r2SCAN meta-GGA run on EuNi3Cu2 in P6/mmm finished: formation energy per atom = -0.11 eV/atom
DD-RSH-CAM with spin-orbit coupling run on N₃P₂Sr₃ in Cmce, no. 64 finished: theoretical energy gap = 2.09 eV
r²SCAN+rVV10 run on Fe₃Te in P4/nmm, no. 129 (remark: the magnetic order is undecided) finished: largest atomic magnetic moment = 3.07 μB, magnetization = 0.00 T, unsigned degree of spin polarisation at EF = 0.0 %, FM stabilisation energy against the most favourable competing order = -1 meV per magnetic atom
HSE06 hybrid DFT run on Cu₂O₄W in Fmm2, no. 42 finished: formation energy per atom = -1.40 eV/atom
DFT (PBEsol) run on OTi₃ in R-3m, no. 166 finished: density = 5.04 g/cm3, density of states at the Fermi level = 0.88 per eV per atom
r²SCAN+U run on AsNiO₆Sc in P312, no. 149 finished: cell volume per atom = 10.0 Å³ per atom
r2SCAN meta-GGA run on AgFe₂O₄ in R3m, no. 160 finished: cell volume per atom = 11.6 Å³ per atom
r2SCAN meta-GGA run on UMn2P2 in I4/mmm finished: formation energy per atom = -0.80 eV/atom
r²SCAN+rVV10 run on INa₆SSb in F-43m, no. 216 finished: cell volume per atom = 29.0 Å³ per atom
r2SCAN meta-GGA run on CGd₄O₄ in R-3m, no. 166 finished: largest atomic magnetic moment = 6.93 μB, magnetization = 0.00 T, FM stabilisation energy against the most favourable competing order = -3 meV per magnetic atom
DFT (PBE) run on CaCO3 in R32 finished: net magnetization = 0.00 μ_B/atom
r2SCAN meta-GGA run on Ca₂O₆RuSc in P2₁/c, no. 14 finished: cell volume per atom = 11.8 Å³ per atom
r²SCAN+rVV10 run on AgCl₃Mn in R3c, no. 161 finished: largest atomic magnetic moment = 4.39 μB, magnetization = 0.00 T, FM stabilisation energy against the most favourable competing order = -54 meV per magnetic atom
r2SCAN meta-GGA run on PdGeTeO6 in P312 finished: density = 6.50 g/cm3, cohesive energy = 4.15 eV/atom
r²SCANh run on AuCsHg in P4/nmm, no. 129 finished: theoretical energy gap = 0.54 eV
DFT (PBE) run on Ca₂N₃ in R-3m, no. 166 finished: largest atomic magnetic moment = 0.09 μB, magnetization = 0.09 T, unsigned degree of spin polarisation at EF = 5 %, FM stabilisation energy against the most favourable competing order = 3 meV per magnetic atom
HSE06 hybrid DFT run on GaO₄Ta in P2₁2₁2, no. 18 finished: theoretical lowest direct bandgap = 4.59 eV
HSE06 hybrid DFT run on TiVNi2Si2 in P21/m finished: theoretical energy gap = 0.00 eV
r2SCAN meta-GGA run on full-Heusler Pd₂SbY finished: formation energy per atom = -0.89 eV/atom
DFT (PBE) run on Cs₂NaNbSn₅ in Cmcm, no. 63 finished: net magnetization = 0.00 μ_B/atom
DFT (PBE) run on CsBC2O6 in C2 finished: formation energy per atom = -1.74 eV/atom
r2SCAN meta-GGA run on BiCaLi in F-43m, no. 216 finished: density = 4.51 g/cm3, ΔE vs. competing phases = 104 meV/atom, cohesive energy = 2.84 eV/atom
r2SCAN meta-GGA run on Ca₄N₃ in Fd-3m, no. 227 finished: cell volume per atom = 18.4 Å³ per atom
r²SCAN, on the structure from r²SCAN run on LiLuN₄Si₂ in Pc, no. 7 finished: ε∞ (r2SCAN) = 4.61